Simulation summary

Mg2ZnN2 in I4/mmm (+2% uniaxial strain along [100]) was studied in HSE06, where its calculated smallest direct gap equals 1.357 eV. CdCN2 in R-3m (+1.5% uniaxial strain along [1-100], other dimensions held) was studied in HSE06@PBE, where its calculated smallest direct gap equals 3.526 eV.